Computed values

| formula | case | functional | remark | 0–0 transition energy for hole capture starting from charge state +3 [eV] | dFC (hole capture, initial charge state +3) [eV] | mean phonon energy ħω for hole capture at q = +3 [meV] | S (Huang–Rhys, lower bound) for h⁺ capture at q = +3 | classical barrier for nonradiative hole capture in charge state +3 [eV] | emission linewidth at 300 K for hole capture by the +3 charge state [eV] |
|---|---|---|---|---|---|---|---|---|---|
| stibnite (Sb₂S₃) | interstitial silicon (Siᵢ) | r²SCAN+rVV10 with HSE06 band edges | a lower state may be missing | 1.02 | 0.33 | 21 | 15.8 | 0.37 | 0.31 |